{"formula": "CrVO4 (chromium vanadate)", "sg": "C2/m", "xc": "DFT (PBEsol)", "formation enthalpy [eV atom⁻¹]": -2.23}
{"formula": "Sc4O3", "sg": "I4/mmm", "xc": "OFR2", "density of states within about 0.2 eV of the Fermi energy [states/eV per atom]": 0.644}
{"formula": "Sc2FeAl4Ga2", "sg": "I4/mmm", "xc": "HSEsol", "C33 [GPa]": 200.4, "C44 [GPa]": 40.32, "ν_VRH": 0.260, "longitudinal acoustic velocity (polycrystalline average) [km s⁻¹]": 6.386, "transverse acoustic velocity vT in polycrystalline form [km s⁻¹]": 3.638, "Debye temperature ΘD from the average sound velocity [K]": 470.3}
{"formula": "ScAgAlSn", "sg": "Pmmm", "xc": "hybrid DFT (HSE06)", "bulk modulus B [GPa]": 83}
{"formula": "InGa3Sb3As", "sg": "R3m", "xc": "DFT (r2SCAN)", "length of lattice vector a [Å]": 4.336, "unit-cell parameter c [Å]": 42.40, "crystallographic density Dx [g cm⁻³]": 5.514, "mean NN distance [Å]": 2.605, "distance from gallium to the closest atom in its first coordination shell [Å]": 2.457, "maximum first-shell Ga–neighbour separation r_max [Å]": 2.656}
{"formula": "LaBaO2Br", "sg": "I4mm", "case": "on the lattice of LaPbO2Br", "xc": "RS-DDH", "calculated lowest direct bandgap [eV]": 5.485}
{"formula": "Ti2Ir2Co2ZnAl", "sg": "P-4m2", "xc": "DFT (PBEsol)", "formation enthalpy [eV atom⁻¹]": -0.68}
{"formula": "TiCl2 (titanium dichloride)", "sg": "Fmm2", "case": "+1% biaxial strain in the (010) plane", "xc": "HSE06+D3", "remark": "doubtful", "CBM effective mass [mₑ]": 1.07}
{"formula": "ordered HgS0.25Se0.5Te0.25", "sg": "P-4m2", "case": "on the lattice of Cd4SSe2Te", "xc": "TASK", "calculated energy gap [eV]": 0.00}
{"formula": "Ba3Gd2Se6", "sg": "I4/mmm", "xc": "DD-PBE0", "net spin moment [μ_B/atom]": 1.27}
{"formula": "VWS3Se", "sg": "P3m1", "case": "at 6 GPa", "xc": "HISS", "net spin moment [μ_B/atom]": 0.17}
{"formula": "MgGaF5", "sg": "C2/c", "case": "-1.2% biaxial strain in the (100) plane", "xc": "hybrid DFT (HSE06)", "cell volume per atom [Å3/atom]": 11.7}
{"formula": "PdPtNi6", "sg": "P-6m2", "case": "spins ferromagnetic", "xc": "PBEsol+SOC", "calculated energy gap [eV]": 0.00}
{"formula": "C7H9N", "sg": "C2/c", "case": "at 1.5 GPa", "xc": "B1WC", "calculated lowest direct bandgap [eV]": 4.958}
{"formula": "Sc4Ni3In", "sg": "R-3m", "xc": "AM05", "remark": "doubtful: it includes the strain energy of another functional's geometry", "formation enthalpy [eV atom⁻¹]": -0.43}
{"formula": "Mg5ZnSe5Te", "sg": "P3", "xc": "PET-OMat-S (machine-learned potential)", "bulk modulus B [GPa]": 44}
{"formula": "Sn2BO3Br", "sg": "P321", "xc": "hybrid DFT (HSE06)", "formation enthalpy [eV atom⁻¹]": -1.64}
{"formula": "Rh5Co", "sg": "Cmmm", "xc": "SevenNet-0 (machine-learned potential)", "arithmetic mean of the Voigt and Reuss shear moduli [GPa]": 71.22, "Young's modulus (Voigt–Reuss–Hill average) [GPa]": 195.3, "ν_VRH": 0.371, "longitudinal acoustic velocity (polycrystalline average) [km s⁻¹]": 5.476, "transverse acoustic velocity vT in polycrystalline form [km s⁻¹]": 2.478, "Debye temperature ΘD from the average sound velocity [K]": 347.8}
{"formula": "Hf2Ni3CuGa2", "sg": "P3m1", "case": "+1.5% uniaxial strain along [0001]", "xc": "DFT (r2SCAN)", "cell volume per atom [Å3/atom]": 14.4}
{"formula": "Ta5WMo4", "sg": "P4/mmm", "xc": "EAM (force field)", "C44 [GPa]": 102.6, "ν_VRH": 0.322, "longitudinal acoustic velocity (polycrystalline average) [km s⁻¹]": 4.836, "transverse acoustic velocity vT in polycrystalline form [km s⁻¹]": 2.479, "Debye temperature ΘD from the average sound velocity [K]": 323.2}
{"formula": "TiNbN2", "sg": "P4/mmm", "case": "+1.6% biaxial strain in the (001) plane", "xc": "DFT (LDA)", "density of states within about 0.2 eV of the Fermi energy [states/eV per atom]": 0.487, "mean carrier speed at the Fermi energy [10⁵ m/s]": 7.589, "average in-plane stress (σxx + σyy)/2 (tensile > 0) [GPa]": 11.73}
{"formula": "ordered AuGaTe0.25Se1.75", "sg": "Pm", "xc": "SevenNet-l3i5 (machine-learned potential)", "remark": "without LO-TO splitting", "highest-frequency Γ mode without LO–TO splitting [cm^-1]": 246}
{"formula": "C15H7Cl2N4O2", "sg": "P21/c", "case": "at 1 GPa", "xc": "rVV10", "remark": "without LO-TO splitting", "highest-frequency Γ mode without LO–TO splitting [cm^-1]": 3189}
{"formula": "CaV2Se4", "sg": "Pnma", "xc": "DFT (PBEsol)", "remark": "doubtful: the average over energy may be far from the value at the Fermi level itself, and can even change the other way", "density of states within about 0.4 eV of the Fermi energy [states/eV per atom]": 0.672}
{"formula": "ordered Mg0.5Zn0.5S", "sg": "P3m1", "xc": "RPA@r²SCAN", "remark": "doubtful: it includes the strain energy of another functional's geometry", "formation enthalpy [eV atom⁻¹]": -1.43}
{"formula": "CdBH5", "sg": "C2/c", "case": "-1.5% biaxial strain in the (001) plane", "xc": "SOGGA", "hole effective mass (harmonic mean over directions) [mₑ]": 0.780, "strain energy per atom [meV atom⁻¹]": 0.748, "average in-plane stress (σxx + σyy)/2 (tensile > 0) [GPa]": -0.616}
{"formula": "C3H6Cl6Si3", "sg": "P-1", "case": "at 1 GPa", "xc": "HSE06+D3(BJ)", "remark": "doubtful: the cell isn't fully relaxed", "calculated energy gap [eV]": 6.54}
{"formula": "Cu4Cd2SnSiS2Se6", "sg": "Cm", "xc": "hybrid DFT (HSE06)", "length of lattice vector a [Å]": 11.11, "lattice parameter b [Å]": 8.141, "unit-cell parameter c [Å]": 8.105, "crystallographic density Dx [g cm⁻³]": 5.271, "mean NN distance [Å]": 2.358, "conventional unit-cell parameter β [°]": 90.49}
{"formula": "BaCa2Sn", "sg": "Cmcm", "case": "+0.8% biaxial strain in the (001) plane", "xc": "hybrid DFT (HSE06)", "calculated energy gap [eV]": 0.00}
{"formula": "InGa6P7", "sg": "R3", "xc": "r²SCAN+SOC", "remark": "doubtful: it includes the strain energy of another functional's geometry", "formation enthalpy [eV atom⁻¹]": -0.50}
{"formula": "LiNbIrTl", "sg": "F-43m", "xc": "DFT (r2SCAN)", "formation enthalpy [eV atom⁻¹]": -0.26}
{"formula": "C5H5NO3", "sg": "Pnma", "case": "at 2 GPa", "xc": "r²SCAN+D3(BJ)", "remark": "without LO-TO splitting", "highest-frequency Γ mode without LO–TO splitting [cm^-1]": 3229}